With PET-MAD, anharmonic (SCPH), on a structure that the potential relaxed and DFT didn't, we obtain for CsCu₃TiSe₄ (P2₁/m, #11) (temperature: 300) an anharmonicity measure σ^A at 300 K without zero-point motion (SCPH, machine-learned potential) of 0.30. Calculations on YGa₃B₄O₁₂ (R32, #155) (temperature: 300) with PET-MAD, anharmonic (SCPH), on a structure that the potential relaxed and DFT didn't yield an anharmonicity measure σ^A at 300 K without zero-point motion (SCPH, machine-learned potential) of 0.19. With PET-MAD, anharmonic (SCPH), on a structure that the potential relaxed and DFT didn't, we obtain for AgInSeS (I2₁2₁2₁, #24) (temperature: 300) an anharmonicity measure σ^A at 300 K without zero-point motion (SCPH, machine-learned potential) of 0.31.